* tetragonal CaRu2Zn2B (P4/mmm), V(B)^{0}, 24-atom simulation cell: HSE06 DOS within ~0.4 eV of E_F 0.585 states/eV per atom
* Ti4Ta3NbC8 (C2/m): HSE06 DOS within ~0.4 eV of E_F 0.243 states/eV per atom, VRH shear modulus G 232.8 GPa, isotropic Young's modulus in the Voigt–Reuss–Hill (VRH) scheme 558.5 GPa, Poisson's ratio from the Hill-averaged bulk and shear moduli 0.199
* rhombohedral MoCo3Si4 (R3), Ga(Si) (next to 6 Co, 1 Mo and 6 Si), site fraction 1/16: r2SCAN DOS within ~0.4 eV of E_F 0.704 states/eV per atom
* monoclinic La2Ni3Ga2 (P21/m), V(Ni)^{0} (6-fold site), 28-atom simulation cell: HISS DOS within ~0.4 eV of E_F 0.429 states/eV per atom
* orthorhombic BaMg6AgAu3 (Amm2): r2SCAN DOS within ~0.4 eV of E_F 0.473 states/eV per atom, excess enthalpy over a mechanical mixture of P-6m2 BaMg6Ag4 and P-6m2 BaMg6Au4 -7.055 meV atom⁻¹
* monoclinic CuAu11Si2 (Cm), far configuration: HSE06 DOS within ~0.4 eV of E_F 0.267 states/eV per atom
* orthorhombic La4SbN2 (Cmcm): r2SCAN DOS within ~0.4 eV of E_F 0.586 states/eV per atom, VRH shear modulus G 35.45 GPa, isotropic Young's modulus in the Voigt–Reuss–Hill (VRH) scheme 91.92 GPa, Poisson's ratio from the Hill-averaged bulk and shear moduli 0.296
* trigonal Hf2SnSe4Te2 (P3m1), In(Hf) (next to 3 Se and 3 Te), site fraction 1/8: LDA DOS within ~0.4 eV of E_F 0.238 states/eV per atom